Simulation summary

When non-crystalline InGaZnO4 formed by cooling at 3 kelvin per picosecond (defect-free) is calculated with HSE06 on r2SCAN geometries (remark: such values missed their lab check; a learned potential made the glass), the mean size of the quadrupole coupling C_Q of ⁶⁷Zn (highest of 7 quenched samples) is 24.7 MHz, the scatter (1σ) of the mean size of the quadrupole coupling C_Q of ⁶⁷Zn (over 7 quenched samples) is 1.2 MHz, the mean size of the quadrupole coupling C_Q of ⁷¹Ga (mean over 7 quenched samples) is 16.5 MHz, the mean size of the quadrupole coupling C_Q of ⁷¹Ga (lowest of 7 quenched samples) is 15.2 MHz, the mean size of the quadrupole coupling C_Q of ⁷¹Ga (highest of 7 quenched samples) is 18.2 MHz and the scatter (1σ) of the mean size of the quadrupole coupling C_Q of ⁷¹Ga (over 7 quenched samples) is 1.0 MHz.
We ran LAK on r2SCAN geometries on the 12 Zn atoms in amorphous indium-zinc oxide (5:1 In:Zn) (quenched sample no. 1, free of defects) (remark: such values missed their lab check; a learned potential made the glass) and found that its all-site mean magnitude of C_Q (eQV_zz/h) for ⁶⁷Zn is 22.0 MHz, its mean absolute value of C_Q (e²qQ/h) for ⁶⁷Zn in the 8 ZnO4 polyhedra is 22.4 MHz and its mean absolute value of C_Q (e²qQ/h) for ⁶⁷Zn in the 4 ZnO5 polyhedra is 21.2 MHz.
We ran r2SCAN on the 18 Zn atoms in amorphous In-Ga-Zn-O (In:Ga:Zn = 2:1:1) (quenched sample no. 2, free of defects) (remark: such values missed their lab check; a learned potential made the glass) and found that its all-site mean magnitude of C_Q (eQV_zz/h) for ⁶⁷Zn is 24.2 MHz and its mean absolute value of C_Q (e²qQ/h) for ⁶⁷Zn in the 13 ZnO4 polyhedra is 23.1 MHz.
We ran r2SCAN on the 24 Zn atoms in amorphous In-Ga-Zn oxide (In:Ga:Zn = 4:2:3) (defect-free, quenched sample 4) (remark: such values missed their lab check; a learned potential made the glass) and found that its all-site mean magnitude of C_Q (eQV_zz/h) for ⁶⁷Zn is 22.7 MHz, its mean absolute value of C_Q (e²qQ/h) for ⁶⁷Zn in the 20 ZnO4 polyhedra is 23.8 MHz and its mean absolute value of C_Q (e²qQ/h) for ⁶⁷Zn in the 4 ZnO5 polyhedra is 17.0 MHz.
When the 6 Zn atoms in amorphous In-Ga-Zn-O (In:Ga:Zn = 10:1:1) (quenched sample no. 1, free of defects) is calculated with LAK on r2SCAN geometries (remark: such values missed their lab check; a learned potential made the glass), the all-site mean magnitude of C_Q (eQV_zz/h) for ⁶⁷Zn is 26.5 MHz and the mean absolute value of C_Q (e²qQ/h) for ⁶⁷Zn in the 4 ZnO4 polyhedra is 29.8 MHz.
We ran HSE06 on r2SCAN geometries on the 24 Zn atoms in amorphous In-Ga-Zn-O (In:Ga:Zn = 3:1:2) (quenched sample no. 3, free of defects) (remark: such values missed their lab check; a learned potential made the glass) and found that its all-site mean magnitude of C_Q (eQV_zz/h) for ⁶⁷Zn is 24.6 MHz, its mean absolute value of C_Q (e²qQ/h) for ⁶⁷Zn in the 18 ZnO4 polyhedra is 24.6 MHz and its mean absolute value of C_Q (e²qQ/h) for ⁶⁷Zn in the 5 ZnO5 polyhedra is 19.9 MHz.
When the 36 Zn atoms in amorphous In-Ga-Zn-O (In:Ga:Zn = 1:1:2) (quenched sample no. 1, free of defects) is calculated with LAK on r2SCAN geometries (remark: such values missed their lab check; a learned potential made the glass), the all-site mean magnitude of C_Q (eQV_zz/h) for ⁶⁷Zn is 23.3 MHz, the mean absolute value of C_Q (e²qQ/h) for ⁶⁷Zn in the 30 ZnO4 polyhedra is 21.9 MHz and the mean absolute value of C_Q (e²qQ/h) for ⁶⁷Zn in the 4 ZnO5 polyhedra is 20.2 MHz.